First-principles data

With r²SCAN, we obtain for the point defect Rh_Ti in tetragonal perovskite barium metatitanate (remark: the perfect host is probably unstable at 0 K) a closest rhodium–oxygen distance, charge state -1 of 2.06 Å, a rhodium displacement from the lattice site in the -1 charge state of 0.12 Å, a closest rhodium–oxygen distance, charge state -2 of 2.07 Å and a rhodium displacement from the lattice site in the -2 charge state of 0.12 Å.
Calculations on the point defect Rh_La in hexagonal lanthanum sesquioxide with HSE yield a closest rhodium–oxygen distance, charge state +6 of 1.87 Å, a rhodium displacement from the lattice site in the +6 charge state of 0.59 Å, a closest rhodium–oxygen distance, charge state +5 of 1.90 Å, a rhodium displacement from the lattice site in the +5 charge state of 0.50 Å, a closest rhodium–oxygen distance, charge state +2 of 1.90 Å and a rhodium displacement from the lattice site in the +2 charge state of 0.27 Å.
Calculations on the point defect Rh_Al in α-aluminum(III) oxide (R-3c) with DD-RSH-CAM yield a closest rhodium–oxygen distance, charge state +4 of 1.85 Å, a rhodium displacement from the lattice site in the +4 charge state of 0.17 Å, a closest rhodium–oxygen distance, charge state +3 of 1.85 Å, a rhodium displacement from the lattice site in the +3 charge state of 0.15 Å, a closest rhodium–oxygen distance, charge state +2 of 1.82 Å and a rhodium displacement from the lattice site in the +2 charge state of 0.08 Å.
With r²SCAN, we obtain for the point defect Rh_Mg in B1 magnesium monoxide a closest rhodium–oxygen distance, charge state 0 of 2.14 Å, a rhodium displacement from the lattice site in the 0 charge state of 0.00 Å, a closest rhodium–oxygen distance, charge state -1 of 2.29 Å and a rhodium displacement from the lattice site in the -1 charge state of 0.00 Å.
Calculations on the point defect Rh_Si in sinoite (disilicon dinitride oxide) with HSE yield a closest rhodium–oxygen distance, charge state -2 of 1.99 Å, a rhodium displacement from the lattice site in the -2 charge state of 0.50 Å, a closest rhodium–nitrogen distance, charge state -3 of 2.03 Å, a rhodium displacement from the lattice site in the -3 charge state of 0.67 Å, a closest rhodium–nitrogen distance, charge state -4 of 2.08 Å and a rhodium displacement from the lattice site in the -4 charge state of 0.73 Å.
With r²SCAN, we obtain for the point defect Rh_Ga in rhombohedral IGZO (ZnInGaO4) (R3m) a closest rhodium–oxygen distance, charge state +2 of 1.92 Å, a rhodium displacement from the lattice site in the +2 charge state of 0.01 Å, a closest rhodium–oxygen distance, charge state +1 of 1.94 Å, a rhodium displacement from the lattice site in the +1 charge state of 0.08 Å, a closest rhodium–oxygen distance, charge state 0 of 2.02 Å and a rhodium displacement from the lattice site in the 0 charge state of 0.01 Å.
Calculations on Rh on Zr's site in ZrO2 (P42/nmc) with r²SCAN yield a closest rhodium–oxygen distance, charge state +4 of 1.88 Å, a rhodium displacement from the lattice site in the +4 charge state of 0.35 Å, a closest rhodium–oxygen distance, charge state +3 of 1.91 Å, a rhodium displacement from the lattice site in the +3 charge state of 0.29 Å, a closest rhodium–oxygen distance, charge state +2 of 1.89 Å and a rhodium displacement from the lattice site in the +2 charge state of 0.29 Å.
With DD-RSH-CAM, we obtain for the point defect Rh_Ta in B-ditantalum pentoxide (C2/c) a closest rhodium–oxygen distance, charge state -3 of 1.99 Å and a rhodium displacement from the lattice site in the -3 charge state of 0.18 Å.